DFT results

compound & symmetry & system & method & remark & result & measured \\
\hline
Cu$_5$AgTa$_2$Ti$_2$ & P4mm & - & EAM (force field) & doubtful: it relaxed to a cell whose proportions differ from the given one's by over 8% & average volume per atom 15 Å³/atom & - \\
Sc$_3$O & P6$_3$22 & biaxially strained by +1.5% in the (0001) plane & v2-sregTM & - & density of states within about 0.2 eV of the Fermi energy 1.372 states/eV per atom & - \\
Al$_4$FeMn$_3$ & P4/mmm & - & PBEsol+SOC & - & density of states within about 0.2 eV of the Fermi energy 0.762 states/eV per atom; largest local magnetic moment (spin contribution) 2.010 μ_B; highest atom-resolved orbital moment m$_L$ in absolute value 0.051 μ_B & - \\
AlCu$_2$Ti & P4/mmm & - & v2-sregTM & - & net magnetic moment μ 0.2 μ_B/atom & - \\
MgHf4N5 & Immm & - & DFT-PBEsol & - & lowest q = 0 optical phonon frequency ν$_{opt}$ (minus sign if imaginary) 105.5 1/cm & - \\
UNI & P4/nmm & - & rVV10 & doubtful & computed band-gap energy 0.0 eV & - \\
La$_2$SiO$_5$ & C2/c & biaxially strained by +3% in the (001) plane & DFT (r2SCAN) & - & lowest q = 0 optical phonon frequency ν$_{opt}$ (minus sign if imaginary) 51.75 1/cm; average electronic part of the relative permittivity 3.317; n$_{avg}$ (long-wavelength limit, mean over directions) 1.821 & unstrained La2SiO5 (P21/c): refractive index 1.855 (at 589 nm, middle principal value) \\
Cu4Sb4Se3STe4 & Pm & - & r²SCAN+D3(BJ) & - & average volume per atom 25 Å³/atom & - \\